- amorphous In-Ga-O with In:Ga = 2:1, O atom (bonded to 1 In and 2 Ga; 3.28 Å from the defect) at an O vacancy holding one H (charge -1; as H on metal; the missing O was bonded to 2 In and 2 Ga; nearest metals In at 1.9 Å, Ga at 2.1 Å, In at 2.2 Å, Ga at 2.3 Å and Ga at 3.4 Å): DFT-r2SCAN (remark: such values missed their lab check; a learned potential made the glass; it may ionize in a larger cell; metals trap two of the electrons, and in HSE06 such forms are almost never as stable as charge +1; includes a lasting rearrangement of the glass) ¹⁷O quadrupolar coupling constant C_Q 3.38 MHz, EFG asymmetry parameter η 0.58